Simulation summary

With DFT-PBEsol, we obtain for Al self-diffusion along the Σ5 (310)[001] symmetric tilt grain boundary in fcc Al (remark: the same calculation in r2SCAN missed its lab check) a migration barrier of the Al vacancy (along [001]) of 0.31 eV, a migration barrier of the Al vacancy (along [1-30]) of 0.49 eV, a migration barrier of the Al self-interstitial (along [001]) of 0.18 eV and a migration barrier of the Al self-interstitial (along [1-30]) of 0.52 eV.
Calculations on Al self-diffusion along the coherent interface of Al(111) with Ti-terminated TiN(111) (matched at 1:1 surface cells, rotated by 0°, TiN strained by -5.6% and -5.6%) with DFT-PBEsol (remark: the same calculation in r2SCAN missed its lab check; an idealized interface) yield a migration barrier of the Al vacancy (along [-101]) of 0.63 eV and a migration barrier of the Al vacancy (along [1-21]) of 0.63 eV.